DFT results

Crystal & Symmetry & Case & Functional & Bader charge of the Li atom (defect charge +1) [e] \\
\hline
YAl$_3$N$_4$ & Cm, no. 8 & Li at an interstitial site, ordered alloy & r2SCAN & 0.87 \\